Simulation summary

compound  space group  method  formation energy [eV/atom]
HfWAu8  Cmmm  PET-MAD-S 1.6 (machine-learned potential)  -0.03